formula & system & theory & remark & result \\
\hline
(2×1) Si(100) with one fluorine atom chemisorbed on each atom of the surface dimers & etch step F2(g) → F (on a further Si) + F (on a further Si and its neighbour Si), with the surface's Si-Si parted (the first reaction of F2 near the C-Si dimer bond of (*Si)2(*SiF)CF; C in place of the reacting Si atom), A_cell = 1.18 nm² & HSE06-D3(BJ)//r2SCAN+rVV10 & not checked against measurements & adsorption energy before reaction (negative if bound) -0.06 eV; reaction energy (from the separated reactants to the product) -5.78 eV \\
amorphous SiO₂ surface with 4.1 OH nm⁻² & etch step (*O)2SiF2 + HF(g) → (*O)SiF3 + *OH (HF breaking the Si-O back bond), one Si at the site coordinated before the step to F at 1.58 and 1.58 Å and O at 1.59 and 1.61 Å, 1.45 nm² simulation cell & ωB97M-V//r2SCAN+rVV10 & not checked against measurements; one patch of a glass that a learned potential made; one site of one small amorphous model; the surface is metastable, as it has a lower form & adsorption energy before reaction (negative if bound) -0.31 eV; reaction energy (from the separated reactants to the product) -0.29 eV; reaction energy (from the separated reactants to the product, at the best site found) -0.51 eV \\